In2O3 (Ia-3) with F on 1.04% of the O sites (4.8×10²⁰ cm⁻³), periodic array of neutral dopants, at the undoped r2SCAN lattice, no spin-orbit coupling by LAK on r2SCAN geometries (remark: the same calculation in HSE06 missed its lab check) -> Burstein–Moss shift ΔEBM (undoped host, rigid bands, same electron concentration) 0.821 eV, rigid-band conductivity effective mass of the pure host at the same free-electron density 0.335 m_e, unscreened plasma energy Ep for an equal density of conduction electrons in the frozen band structure of the undoped crystal 1.40 eV
heavily sulfur-doped GaAlAs2 (P-4m2) with 6.25% arsenic-site substitution (1.4×10²¹ cm⁻³), chemically ordered alloy, periodic neutral impurities, r2SCAN lattice of the undoped host, spin-orbit coupling neglected by DFT-r2SCAN (remark: the same calculation in HSE06 missed its lab check; the sampled k-points may miss some valleys) -> upward shift of the absorption onset energy (pristine host, same electron density, uniform neutralising background) 0.495 eV, m*e,opt of the undoped host at matched carrier density with jellium compensation 0.365 m_e, unscreened free-carrier plasma energy of the undoped crystal with as many electrons and a uniform neutralising background 2.27 eV
γ-InSe (R3m) with Si on 6.25% of the In sites (1.1×10²¹ cm⁻³), bulk layered crystal, periodic array of neutral dopants, site beside 3 Se and 1 In (in its layer's upper half, along z), at the undoped r2SCAN+rVV10 lattice, site symmetry 3m, no spin-orbit coupling by r2SCAN on r2SCAN+rVV10 geometries (remark: the same calculation in HSE06 missed its lab check; another form is close in energy, and other methods may prefer it) -> Burstein–Moss shift ΔEBM (undoped host, rigid bands, same electron concentration) 0.989 eV, rigid-band conductivity effective mass of the pure host at the same free-electron density 0.403 m_e, unscreened plasma energy Ep for an equal density of conduction electrons in the frozen band structure of the undoped crystal 1.90 eV
rutile GeO2 (P42/mnm) doped with Cl on 1.04% of the O sites (7.5×10²⁰ cm⁻³), periodic dopants in charge state q = 0, undoped lattice parameters from r2SCAN, w/o SOC by TASK on r2SCAN geometries (remark: the same calculation in HSE06 missed its lab check) -> Burstein–Moss shift ΔEBM (undoped host, rigid bands, same electron concentration) 0.992 eV, rigid-band conductivity effective mass of the pure host at the same free-electron density 0.427 m_e, unscreened plasma energy Ep for an equal density of conduction electrons in the frozen band structure of the undoped crystal 1.55 eV
MgZnO2 (Pmc21) with Ce on 3.12% of the Zn sites (6.6×10²⁰ cm⁻³), ordered alloy, periodic array of neutral dopants, at the undoped r2SCAN lattice, no spin-orbit coupling by LAK on r2SCAN geometries (remark: the same calculation in HSE06 missed its lab check) -> Burstein–Moss shift ΔEBM (undoped host, rigid bands, same electron concentration) 0.746 eV, rigid-band conductivity effective mass of the pure host at the same free-electron density 0.441 m_e, unscreened plasma energy Ep for an equal density of conduction electrons in the frozen band structure of the undoped crystal 1.44 eV